According to r²SCAN, amorphous Tb0.9Sc0.1O1.5 on 4H-SiC (remark: a learned potential made the glass) has an insulator mass density ρ of 7.525 g/cc and an insulator's high-frequency relative permittivity ε∞ of 3.897.

According to r²SCAN, Zr0.8Al0.2O1.16N0.5/GaN (remark: a learned potential made the glass) has an insulator mass density ρ of 5.010 g/cc and an insulator's high-frequency relative permittivity ε∞ of 5.148.

According to r²SCAN, BeSrO2/4H-SiC (remark: a learned potential made the glass) has an insulator mass density ρ of 3.771 g/cc and an insulator's high-frequency relative permittivity ε∞ of 2.975.

According to r²SCAN, amorphous Si0.8Sc0.2O1.63N0.18 on monolayer WSe2 (remark: a learned potential made the glass; this method failed its lab check) has an insulator mass density ρ of 2.498 g/cc and an insulator's high-frequency relative permittivity ε∞ of 2.560.

According to r²SCAN, Si0.6Nb0.4O1.6N0.4/GaN (remark: a learned potential made the glass) has an insulator mass density ρ of 3.059 g/cc and an insulator's high-frequency relative permittivity ε∞ of 3.266.

At the r²SCAN level, Hf0.6Si0.4O1.22N0.52/monolayer WSe2 (remark: a learned potential made the glass; this method failed its lab check) shows an insulator mass density ρ of 6.649 g/cc and an insulator's high-frequency relative permittivity ε∞ of 3.990.

At the r²SCAN level, amorphous Y0.8Hf0.2O1.16N0.29 on GaN (remark: a learned potential made the glass) shows an insulator mass density ρ of 5.818 g/cc and an insulator's high-frequency relative permittivity ε∞ of 4.339.

At the r²SCAN level, amorphous LaYO3 on monolayer WS2 (remark: a learned potential made the glass; this method failed its lab check) shows an insulator mass density ρ of 5.471 g/cc and an insulator's high-frequency relative permittivity ε∞ of 3.926.

At the r²SCAN level, P2O5/Si (remark: a learned potential made the glass; this method failed its lab check) shows an insulator mass density ρ of 1.923 g/cc and an insulator's high-frequency relative permittivity ε∞ of 1.993.

At the r²SCAN level, Ba2Ta2O7/GaN (remark: a learned potential made the glass) shows an insulator mass density ρ of 6.062 g/cc and an insulator's high-frequency relative permittivity ε∞ of 3.246.

At the r²SCAN level, Ge0.7Si0.3O2/monolayer WS2 (remark: a learned potential made the glass; this method failed its lab check) shows an insulator mass density ρ of 3.104 g/cc and an insulator's high-frequency relative permittivity ε∞ of 2.358.

At the r²SCAN level, B0.8Mg0.2O1.4/GaN (remark: a learned potential made the glass) shows an insulator mass density ρ of 1.877 g/cc and an insulator's high-frequency relative permittivity ε∞ of 2.125.

According to r²SCAN, amorphous Ga0.5Si0.5O1.07N0.46 on InSb (remark: a learned potential made the glass; this method failed its lab check) has an insulator mass density ρ of 3.483 g/cc and an insulator's high-frequency relative permittivity ε∞ of 3.015.

According to r²SCAN, B0.6Hf0.4O1.7/4H-SiC (remark: a learned potential made the glass) has an insulator mass density ρ of 4.866 g/cc and an insulator's high-frequency relative permittivity ε∞ of 2.815.

According to r²SCAN, Zr0.9Sc0.1O1.95/4H-SiC (remark: a learned potential made the glass) has an insulator mass density ρ of 5.049 g/cc and an insulator's high-frequency relative permittivity ε∞ of 4.449.

According to r²SCAN, Ti0.6Sr0.4O1.6/Si (remark: a learned potential made the glass; this method failed its lab check) has an insulator mass density ρ of 3.803 g/cc and an insulator's high-frequency relative permittivity ε∞ of 3.716.

At the r²SCAN level, ScYO3/GaAs (remark: a learned potential made the glass; this method failed its lab check) shows an insulator mass density ρ of 4.396 g/cc and an insulator's high-frequency relative permittivity ε∞ of 3.976.

At the r²SCAN level, Ta0.6Si0.4O2.3/Ge (remark: a learned potential made the glass; this method failed its lab check) shows an insulator mass density ρ of 5.042 g/cc and an insulator's high-frequency relative permittivity ε∞ of 3.119.

At the r²SCAN level, Zr0.6Ga0.4O1.8/4H-SiC (remark: a learned potential made the glass) shows an insulator mass density ρ of 5.222 g/cc and an insulator's high-frequency relative permittivity ε∞ of 4.176.

At the r²SCAN level, amorphous B0.6Hf0.4O1.7 on monolayer MoTe2 (remark: a learned potential made the glass; this method failed its lab check) shows an insulator mass density ρ of 4.866 g/cc and an insulator's high-frequency relative permittivity ε∞ of 2.815.

At the r²SCAN level, amorphous Hf0.9Ti0.1O2 on SiGe3 (remark: a learned potential made the glass; this method failed its lab check) shows an insulator mass density ρ of 8.658 g/cc and an insulator's high-frequency relative permittivity ε∞ of 4.245.

According to r²SCAN, P0.8Sc0.2O2.3/GaN (remark: a learned potential made the glass) has an insulator mass density ρ of 2.219 g/cc and an insulator's high-frequency relative permittivity ε∞ of 2.248.

According to r²SCAN, Mg0.6Si0.4O1.02N0.25/GaN (remark: a learned potential made the glass) has an insulator mass density ρ of 2.769 g/cc and an insulator's high-frequency relative permittivity ε∞ of 2.806.

According to r²SCAN, Ga0.7Al0.3O1.5/Ge (remark: a learned potential made the glass; this method failed its lab check) has an insulator mass density ρ of 4.323 g/cc and an insulator's high-frequency relative permittivity ε∞ of 3.113.

At the r²SCAN level, amorphous Ga0.7Si0.3O1.65 on GaN (remark: a learned potential made the glass) shows an insulator mass density ρ of 3.774 g/cc and an insulator's high-frequency relative permittivity ε∞ of 2.767.

At the r²SCAN level, Ho0.6Al0.4O1.5/3C-SiC (remark: a learned potential made the glass; this method failed its lab check) shows an insulator mass density ρ of 6.578 g/cc and an insulator's high-frequency relative permittivity ε∞ of 3.367.

At the r²SCAN level, La0.9Sc0.1O1.5/Si (remark: a learned potential made the glass; this method failed its lab check) shows an insulator mass density ρ of 5.785 g/cc and an insulator's high-frequency relative permittivity ε∞ of 4.140.

According to r²SCAN, MgO0.73N0.18/4H-SiC (remark: a learned potential made the glass) has an insulator mass density ρ of 2.819 g/cc and an insulator's high-frequency relative permittivity ε∞ of 3.378.

According to r²SCAN, Hf0.8Zr0.2O2/monolayer MoTe2 (remark: a learned potential made the glass; this method failed its lab check) has an insulator mass density ρ of 8.292 g/cc and an insulator's high-frequency relative permittivity ε∞ of 4.254.

At the r²SCAN level, ScYO3/GaN (remark: a learned potential made the glass) shows an insulator mass density ρ of 4.396 g/cc and an insulator's high-frequency relative permittivity ε∞ of 3.976.

At the r²SCAN level, Hf0.7Si0.3O1.45N0.36/GaN (remark: a learned potential made the glass) shows an insulator mass density ρ of 7.273 g/cc and an insulator's high-frequency relative permittivity ε∞ of 4.013.

At the r²SCAN level, Zr0.7Si0.3O1.22N0.52/Ge (remark: a learned potential made the glass; this method failed its lab check) shows an insulator mass density ρ of 4.496 g/cc and an insulator's high-frequency relative permittivity ε∞ of 4.506.